{"formula": "TaCu2Al", "sg": "P4/mmm", "xc": "DFT (r2SCAN)", "K_0 [GPa]": 169}
{"formula": "Tl4Bi", "sg": "P-3m1", "xc": "DFT (r2SCAN)", "calculated density [g cm⁻³]": 11.10, "⟨d_NN⟩ [angstrom]": 3.440, "unit cell dimension a [angstrom]": 3.584, "unit-cell parameter c [angstrom]": 13.80, "mean bond length between the Tl site and its 12 nearest neighbours [angstrom]": 3.518}
{"formula": "HfAlC2", "sg": "P4/mmm, no. 123", "case": "-1.2% uniaxial strain parallel to [001]", "xc": "DFT (r2SCAN)", "N(E) within ~0.2 eV of E_F [states/eV per atom]": 0.580, "avg. Fermi velocity v_F [10⁵ m/s]": 4.603, "strain energy [meV atom⁻¹]": 1.528, "σ (uniaxial, tension positive) [GPa]": -3.657}
{"formula": "Nb4C3", "sg": "C2/m, no. 12", "xc": "DFT (r2SCAN)", "N(E) within ~0.2 eV of E_F [states/eV per atom]": 0.386}